Computed values

According to r2SCAN+rVV10, the HfCl4/m-HfO2(-111) adsorption system, fluorinated surface with 18.3 fluorine atoms/nm² (coverage 0.76 per nm², intact) (remark: partly dissociated, with a bond stretched by over 18%; the surface is metastable, as it has a lower form; a bond of the surface opens) has a net Bader charge on the adsorbate of 0.12 e and a vacuum level shift on adsorption of 0.34 eV.
According to rev-vdW-DF2, NH3 adsorbed on Mo(110) precovered with 8.0 O per nm² (1.12 nm² cell) has a net Bader charge on the adsorbate of 0.14 e, a work function change on adsorption of -0.82 eV and a highest harmonic wavenumber of the adsorbate of 3449 cm-1.
At the r2SCAN+rVV10 level, As(NMe2)3 adsorbed on hydroxylated α-Al2O3(0001), with 15.3 bridging OH per nm² (coverage 0.73 per nm², intact) shows a net Bader charge on the adsorbate of 0.00 e and a vacuum level shift on adsorption of 0.08 eV.
According to rev-vdW-DF2, CH3C-precovered Rh(111) (4.0 CH3C per nm²) with adsorbed CHCHC (1.01 nm² cell) has a net Bader charge on the adsorbate of -0.54 e, a work function change on adsorption of -0.20 eV and a highest harmonic wavenumber of the adsorbate of 2996 cm-1.
At the r2SCAN+rVV10 level, octafluorocyclobutane adsorbed on Ru(0001), with a quarter layer of O in hcp hollows (2×2) (coverage 0.99 per nm², intact) shows a net Bader charge on the adsorbate of -0.05 e and a work function change on adsorption of -0.31 eV.
At the rev-vdW-DF2 level, adsorbed O atom on CoAl(110) with mixed Al–Co termination shows a net Bader charge on the adsorbate of -1.49 e, a work function change on adsorption (one adsorbate per 0.91 nm²) of 0.08 eV and a highest harmonic wavenumber of the adsorbate of 487 cm-1.
At the r2SCAN+rVV10 level, octafluorocyclobutane adsorbed on TiN(111), with a full layer of NH in the places of the next N (coverage 1.08 per nm², intact) (remark: an idealized termination) shows a net Bader charge on the adsorbate of -0.05 e and a work function change on adsorption of 0.03 eV.
At the r2SCAN+rVV10 level, benzene adsorbed on amorphous SiO2 with 4.1 Si-CH3 per nm² (coverage 0.69 per nm², intact) (remark: one small patch, and a learned potential made the glass) shows a net Bader charge on the adsorbate of 0.03 e and a vacuum level shift on adsorption of 0.01 eV.
At the r2SCAN+rVV10 level, Hf(OEt)4 adsorbed on bare Cu2O(111) (coverage 0.81 per nm², intact) shows a net Bader charge on the adsorbate of 0.05 e and a vacuum level shift on adsorption of -0.71 eV.
At the rev-vdW-DF2 level, CH3N(C)CH adsorbed on the Ni(111) surface shows a net Bader charge on the adsorbate of -0.55 e, a work function change on adsorption (one adsorbate per 0.85 nm²) of -1.09 eV and a highest harmonic wavenumber of the adsorbate of 3057 cm-1.
At the rev-vdW-DF2 level, SiH3SiHSiH3 adsorbed on Ni/Si-terminated NiSi(111) shows a net Bader charge on the adsorbate of 0.04 e, a work function change on adsorption (one adsorbate per 1.16 nm²) of -0.12 eV and a highest harmonic wavenumber of the adsorbate of 2152 cm-1.
According to r2SCAN+rVV10, atomic Cl adsorbed on bare IrO2(110) (coverage 0.83 per nm²) (remark: the thin slab distorts) has a net Bader charge on the adsorbate of -0.38 e, a work function change on adsorption of 0.38 eV and a magnitude of the adsorbate's Hirshfeld spin moment of 0.00 μB.
At the r2SCAN+rVV10 level, SiHMe3 adsorbed on bare Ir(111) (coverage 0.98 per nm², intact) (remark: at best metastable, as a reacted form is lower in r2SCAN+rVV10) shows a net Bader charge on the adsorbate of 0.01 e and a work function change on adsorption of -0.26 eV.
At the r2SCAN+rVV10 level, CoCp(CO)2 adsorbed on 4H-SiC(0001), with one OH on each top Si atom (coverage 1.02 per nm², intact) (remark: an idealized termination) shows a net Bader charge on the adsorbate of 0.01 e and a vacuum level shift on adsorption of -0.36 eV.
According to rev-vdW-DF2, AlH on Al-terminated gamma-TiAl(110) has a net Bader charge on the adsorbate of -0.21 e, a work function change on adsorption (one adsorbate per 1.37 nm²) of 0.11 eV and a highest harmonic wavenumber of the adsorbate of 1844 cm-1.
At the r2SCAN+rVV10 level, ZrCl4 adsorbed on bare Ti(0001) (coverage 0.84 per nm², intact) (remark: partly dissociated, with a bond stretched by over 18%; may include a change of the slab's magnetic state; the slab's magnetism is unchecked; the slab's magnetism is probably much exaggerated; at best metastable, as a reacted form is lower in r2SCAN+rVV10; some Bader basins are ill defined) shows a net Bader charge on the adsorbate of -2.12 e.
At the r2SCAN+rVV10 level, Hf(NMe2)4 adsorbed on chlorinated rutile TiO2(110), with 2.6 terminal Cl and 2.6 bridging Cl per nm² (coverage 0.87 per nm², intact) (remark: partly dissociated, with a bond stretched by over 18%; the gap nearly closes, so it's sensitive to the cell and method; at best metastable, as a reacted form is lower in r2SCAN+rVV10) shows a net Bader charge on the adsorbate of 0.69 e, a vacuum level shift on adsorption of -1.75 eV and a magnitude of the adsorbate's Hirshfeld spin moment of 0.49 μB.
At the rev-vdW-DF2 level, adsorbed TiI2 on the silicon-terminated (210) surface of TiSi (indexed with b < c < a) shows a net Bader charge on the adsorbate of 0.07 e, a work function change on adsorption (one adsorbate per 0.97 nm²) of -0.03 eV and a highest harmonic wavenumber of the adsorbate of 279 cm-1.
According to r2SCAN+rVV10, H2 on am-InGaZnO4 with a surface OH concentration of 6.9×10¹⁴ cm⁻² (coverage 0.86 per nm², intact) (remark: one small patch, and a learned potential made the glass; the surface is metastable, as it has a lower form) has a net Bader charge on the adsorbate of 0.00 e and a vacuum level shift on adsorption of 0.01 eV.
According to rev-vdW-DF2, CH3CNCH3 on Al-terminated RuAl(100) has a net Bader charge on the adsorbate of -0.96 e, a work function change on adsorption (one adsorbate per 1.07 nm²) of -0.43 eV and a highest harmonic wavenumber of the adsorbate of 3018 cm-1.
At the r2SCAN+rVV10 level, SiH(NMe2)3 adsorbed on Si(111), with one CH3 on each top Si atom (coverage 0.87 per nm², intact) shows a net Bader charge on the adsorbate of 0.00 e and a vacuum level shift on adsorption of -0.22 eV.
According to r2SCAN+rVV10, atomic F adsorbed on AlN(10-10), with one NH2 on each top Al and one H on each top N (coverage 1.08 per nm²) has a net Bader charge on the adsorbate of -0.90 e, a vacuum level shift on adsorption of -0.38 eV and a magnitude of the adsorbate's Hirshfeld spin moment of 0.00 μB.
At the r2SCAN+rVV10 level, TiCl4 adsorbed on bare InP(110) (coverage 0.68 per nm², intact) shows a net Bader charge on the adsorbate of -0.45 e and a vacuum level shift on adsorption of 0.47 eV.
At the rev-vdW-DF2 level, NH2N adsorbed on the Cu(111) surface shows a net Bader charge on the adsorbate of -0.46 e, a work function change on adsorption (one adsorbate per 0.9 nm²) of -0.83 eV and a highest harmonic wavenumber of the adsorbate of 3458 cm-1.